Simulation summary

We ran rev-vdW-DF2//r2SCAN+rVV10 on the reaction RuO4 → RuO3* + O* at a full inhibitor layer of hexanethiol (bound by HexSH → C6H13S* + ½ H2; 5.7 per nm²) on bare Ru(0001) surface (1.57 nm² supercell) (remark: not checked against measurements; other bonds change too; the inhibitors move aside, over an unknown barrier; the top may be a constrained point on the way into the layer) and found that its transition-state energy (relative to the separated reactants) is 0.35 eV and its shift of the transition-state energy by the inhibitor (inhibited less uninhibited surface, each at its best site) is 4.88 eV.

We ran r2SCAN+rVV10 on the reaction Si-O + HF → Si-F + H-O of one molecule with one Si-O bond in SiO2 with an amorphous structure (for one representative 1.63 Å Si–O bond, attacked Si coordinated by 4 O, leaving O by 2 Si, Si–O–Si angle 126°) (remark: barely checked against measurements; a learned potential made the glass; probably about 0.2 eV too low, to judge by coupled cluster on molecules; the highest of 2 saddles) and found that its transition-state energy (relative to the free gas and the empty glass) is 0.94 eV and its activation barrier (from the molecule's lowest state beside the bond) is 1.42 eV.